DFT results

Calculations on In2Ga4AlP7 [Imm2] (+1% uniaxial strain along [100]) with r²SCAN yield an energy relative to the unstrained structure of 0.849 meV atom⁻¹ and a uniaxial stress (+ tensile, − compressive) of 1.243 GPa.

Calculations on Si-III (-1.2% uniaxial strain along [111]) with GGA-PBEsol yield an energy relative to the unstrained structure of 1.264 meV atom⁻¹ and a uniaxial stress (+ tensile, − compressive) of -1.862 GPa.